Calculated properties

According to DFT (r2SCAN), the (101) CaPdIn surface in Pnma, No. 62 (CaPd-terminated, with Ca beneath) has a vertical relaxation of surface calcium (negative towards the centre of the slab) of -0.02 angstrom and a vertical relaxation of surface palladium (negative towards the centre of the slab) of -0.19 angstrom.
According to r2SCAN+U, the (010) clinopyroxene CaCoSi2O6 surface (terminated by a half layer of O, with Ca beneath) has a vertical relaxation of surface oxygen (negative towards the centre of the slab) of -0.02 angstrom.
At the r2SCAN with HSE06 band edges level, a Sr vacancy defect in SrAgP in P63/mmc, No. 194 (in the growth limit that most favours this defect) shows a ΔHf (EF = E_VBM + Eg/2) of 0.34 eV.
According to DFT (r2SCAN), Mn as a dilute alloying solute in La9Ru4In5 in I4/mmm, No. 139 (remark: it replaces In; with a chemical potential of -0.9 eV for the replaced atom) has a solution enthalpy referenced to the pure solute element of 0.57 eV.
At the DFT (r2SCAN) level, the (311) Ti8CN7 surface in Fm-3m, No. 225 (terminated by N (out of 4 N), with a half layer of Ti, CN2 (out of CN3) and 4 Ti beneath) shows a work function φ of 3.83 eV.
At the r2SCAN+rVV10 level, the (010) Tl3SbS4 surface in P-1, No. 2 (Tl-terminated, with S beneath) shows an isotropic surface stress f (tensile positive) of 0.1 N/m.
According to DFT (r2SCAN), the (001) NdNi2As2 surface in I4/mmm, No. 139 (terminated by a half layer of Nd, with As beneath) has a vertical relaxation of surface neodymium (negative towards the centre of the slab) of -0.40 angstrom.
At the r2SCAN with HSE06 band edges level, Ag vacancy in SrAgAsO4 in Cmcm (remark: further charges may be stable) shows an E_ZPL (electron capture, initial charge 0) of 1.96 eV, a relaxation energy E_rel (electron capture, initial charge 0) of 1.21 eV, an average phonon energy for electron capture in charge state 0 of 50 meV, a lower limit of the Huang-Rhys parameter for electron capture at q = 0 of 24.3, a classical barrier for nonradiative electron capture in the 0 charge state of 0.11 eV and a vertical emission energy for radiative electron capture by the 0 state of 0.75 eV.